First-principles data

| Crystal | System | Functional | Remark | Result |
|---|---|---|---|---|
| gaseous COS⁺ | doublet, cation of: carbonyl sulfide | ωB97X-D3(BJ) | - | C-O distance 1.125 Å; C-S distance 1.635 Å; O-C-S angle 180 degrees |
| amorphous In-Ga-Zn oxide (In:Ga:Zn = 10:1:1) | O atom (of a hydroxyl; neighbours In at 2.24 Å (which has 5 O), In at 2.29 Å (6 O), In at 2.34 Å (6 O); H at 0.974 Å; 0.97 Å from the defect) at interstitial H (charge +1; as a hydroxyl; nearest metals In at 2.6 Å, In at 2.7 Å, In at 2.8 Å, Ga at 3.0 Å and In at 3.2 Å) | LAK with a full core hole on r2SCAN geometries | such values missed their lab check; a learned potential made the glass | shift of the onset of the O K-edge absorption (relative to the same atom without the defect) 2.35 eV; shift of the centroid of the O K-edge absorption (relative to the same atom without the defect) 0.87 eV |